First-principles data

Crystal & Space group & Functional & Remark & Magnetic moment [Bohr magnetons per atom] \\
\hline
CsRb3CaCr3Br6Cl6 & P4mm, No. 99 & r2SCAN+rVV10 & the magnetic order is undecided & 0.60 \\
CuGa2AsSe2 & I-4m2, No. 119 & DFT (r2SCAN) & - & 0.00 \\
SrCoSc2S6 & C2/m & DFT (r2SCAN) & the magnetic order is undecided & 0.05 \\
MgAg4 & P21/m, No. 11 & r2SCAN+rVV10 & - & 0.00 \\
NbFe2 & Fd-3m, No. 227 & r2SCAN+rVV10 & - & 1.47 \\
AuCr2SbO4 & R3, No. 146 & r2SCAN+U+rVV10 & - & 0.00 \\
AgGeAsO6 & P312, No. 149 & DFT (r2SCAN) & - & 0.00 \\
Li4CaTeI4 & C2/m, No. 12 & DFT (r2SCAN) & - & 0.00 \\
Ba2BiAlO6 & Fm-3m, No. 225 & DFT (r2SCAN) & - & 0.00 \\
V3Ir & Fm-3m, No. 225 & DFT (r2SCAN) & - & 0.02 \\
Lu6CdSnO12 & P1 & hybrid DFT (HSE06) & - & 0.00 \\
AlTiTaO6 & P321, No. 150 & DFT (r2SCAN) & - & 0.00 \\
SnP2O7 & R-3, No. 148 & DFT (r2SCAN) & - & 0.00 \\
CaB2H8 & Ccce, No. 68 & DFT (r2SCAN) & - & 0.00 \\
Ta2CuB2 & P2/c, No. 13 & DFT (r2SCAN) & - & 0.00 \\
C15 CaIr2 & Fd-3m, No. 227 & DFT (r2SCAN) & - & 0.15 \\
Zr3GeO8 & P-43m, No. 215 & hybrid DFT (HSE06) & - & 0.00 \\
BaGe2O4 & P3 & DFT (r2SCAN) & - & 0.00 \\
LiTcN2 & R3m, No. 160 & DFT (r2SCAN) & - & 0.00 \\
CrTi3Se6S2 & C2/m, No. 12 & r2SCAN+rVV10 & the magnetic order is undecided & 0.00 \\
BaNiAlSi2 & P-6m2 & DFT (r2SCAN) & - & 0.00 \\
NbRh3 & Pm-3m, No. 221 & DFT (r2SCAN) & - & 0.00 \\
CoPd5ZnS2 & I-4m2 & DFT (r2SCAN) & - & 0.00 \\
YCoMnO5 & P21/c & r2SCAN+U & - & 0.00 \\